Zr2AlSb3 (P-4m2) by HSE06 -> theoretical E_gap 0.00 eV
LiAgSe (F4̄3m, #216), cell parameters taken from LiAgTe by SCAN0 -> theoretical E_gap 1.47 eV